Ni6RuPt5 (Immm), 99Ru Mössbauer spectrum
functional: DFT-r2SCAN
Ru Mössbauer shift δ (w.r.t. Ru metal): -0.23 mm/s
Ru quadrupole coupling constant: 0.16 mm/s
electric field gradient V_zz at Ru: 2.00 ×10²¹ V/m²
Ru-site field-gradient asymmetry parameter: 0.04